Calculated properties

| formula | symmetry | case | method | avg. transverse strain ε<sub>T</sub> [%] |
|---|---|---|---|---|
| indium gallium aluminum nitride (InGaAlN<sub>3</sub>) | P3m1, #156 | ε_[0001] = -1.2%, uniaxial | DFT-PBEsol | 0.277 |